First-principles data

With GGA-PBEsol, we obtain for a neutral missing O atom (next to 1 Fe and 1 Ta) in barium iron tantalum oxide (Ba2FeTaO6) in P4/mmm, No. 123 (cell size N_atoms = 30) (remark: not the ground state) a DOS within ~0.4 eV of EF of 0.229 states/eV per atom, a degree of spin polarisation around EF of -61.62 %, a net magnetic moment of the simulation cell (spin only) of 10.81 μ_B and a largest single-site spin moment (m_max) of 3.375 μ_B. With r²SCAN, we obtain for a neutral missing Ga atom in Zr-Ru-Co-Ga compound ZrRuCoGa in F-43m, No. 216 (cell size N_atoms = 32) a DOS within ~0.4 eV of EF of 0.454 states/eV per atom. Calculations on the CuAg2PS4 (100) surface in I-4, No. 82 (8.3 Å thick) with HSE03 yield an IP of 6.1 eV. With r²SCAN, we obtain for the (001) surface of barium tin sulfide (BaSnS3) in Pnma, No. 62 (14.5 Å thick) an IP of 4.9 eV. With vdW-DF-C09, we obtain for the (110) surface of Ir-Co-Pt compound Ir2CoPt in P4mm, No. 99 (5.7 Å thick) a DOS within ~0.2 eV of EF of 1.444 states/eV per atom, a degree of spin polarisation around EF of -15.31 % and a largest single-site spin moment (m_max) of 1.435 μ_B. Calculations on Mo incorporated on the Al sublattice in aluminum boride (AlB2) in P6/mmm, No. 191 (sublattice concentration 1/24) with r²SCAN (remark: doubtful) yield a substitution energy of -1.1 eV. Calculations on Ta substituting for As (6-fold site) in alpha-As2Te3 in C2/m (1 in 12) with B3PW91 (remark: doubtful: the k-mesh, or the interpolation on it, may be too coarse) yield a net magnetic moment of the simulation cell (spin only) of 2 μ_B and a largest single-site spin moment (m_max) of 0.934 μ_B. With HSE, we obtain for strontium oxide (SrO3) in Aea2, No. 41 a hole effective mass (harmonic mean over directions) of 2.089 m_0. Calculations on the Fe-Co compound Fe3Co4 in I4/mmm, No. 139 with MACE-MPA-0 (machine-learned potential) yield a bulk elastic modulus of 206 GPa. With r²SCAN, we obtain for La substituting for Ta (6-fold site) in Ta4AlC3 in P63/mmc (12.5% La) a lattice parameter along the a axis of 3.157 Å, a c of 25.12 Å, a ⟨d⟩ from the doped site to its 6 NNs of 2.661 Å and an atomic volume change ΔΩ/Ω0 of 6.181 %. With SevenNet-l3i5 (machine-learned potential), we obtain for a neutral missing Fe atom in Cr-Fe-Pt compound CrFe2Pt9 in P4/mmm, No. 123 (48-atom cell, chemical potentials of the pure elements) (remark: not the ground state) a formation enthalpy of 1.3 eV. With WC, we obtain for D019 Ir3Mo a DOS within ~0.4 eV of EF of 0.642 states/eV per atom. Calculations on Zn incorporated on the Co sublattice in Sc-Co-Pt compound Sc2Co3Pt in R-3m, No. 166 (with 8.33% zinc) with HSE yield a DOS within ~0.4 eV of EF of 0.397 states/eV per atom, a degree of spin polarisation around EF of -15.53 %, a net magnetic moment of the simulation cell (spin only) of 12.92 μ_B and a largest single-site spin moment (m_max) of 1.946 μ_B. Calculations on the (10-10) surface of hafnium vanadium carbide (Hf2VC3) in P-3m1, No. 164 (5.5 Å thick) with LDA (remark: doubtful: it includes the strain energy of another functional's geometry) yield a surface energy γ of 3.4 J/m^2. Calculations on the (100) surface of Li-Ca-Bi compound LiCaBi in Pnma, No. 62 (3.8 Å thick) with r²SCAN yield a CBM depth below vacuum of 1.8 eV. With HSE, we obtain for the (110) surface of Zr-Ir-Pd-Al compound ZrIrPdAl in F-43m, No. 216 (6.7 Å thick) a vacuum work function of 4.1 eV. With MACE-MPA-0 (machine-learned potential), we obtain for the neutral O interstitial in Ca-Cu-Ga compound Ca4CuGa in I422, No. 97 (24-atom cell, chemical potentials of the pure elements) a formation enthalpy of -5.3 eV. Calculations on a neutral Rh vacancy (site 1 of 3) in Mo3Rh5 in Amm2 (32-atom cell, Mo-rich) with MACE-MPA-0 (machine-learned potential) yield a formation enthalpy of 2.1 eV. With LDA, we obtain for the ordered CdSe0.8Te0.2 (100) surface in I-4, No. 82 (19.5 Å thick) (remark: doubtful: it includes the strain energy of another functional's geometry) a surface energy γ of 0.7 J/m^2. With GGA-PBEsol, we obtain for Fe6BSiGe in P-6, No. 174 a mixing enthalpy with respect to P-62m Fe6BGe2 and P-62m Fe6BSi2 of -0.393 meV per atom, a G_Hill of 96.32 GPa, a Young's modulus (Voigt–Reuss–Hill average) of 250.9 GPa, a max. Γ phonon freq. (computed cell) of 624.9 cm⁻¹, a Hill-averaged Poisson ratio of 0.302 and a polycrystalline longitudinal elastic wave velocity vl of 6.639 km s⁻¹. With r²SCAN, we obtain for Zr8C4O in P-4m2, No. 115 a lattice parameter along the a axis of 4.633 Å and a c of 9.598 Å. Calculations on the (110) surface of Ir-Co-Al compound IrCoAl2 in P4/mmm, No. 123 (4.1 Å thick) with GGA-PBEsol (remark: doubtful) yield a magnetic moment of 0.2 μ_B/atom. Calculations on the (110) surface of UCo in I213 (4.4 Å film) with MACE-MPA-0 (machine-learned potential) yield a surface energy γ of 1.9 J/m^2. Calculations on WMoPbK2O8 in R3m, No. 160 with r²SCAN yield a hole effective mass (harmonic mean over directions) of 1.076 m_0 and a mixing enthalpy with respect to R-3m K2PbMo2O8 and R-3m K2PbW2O8 of 0.135 meV per atom.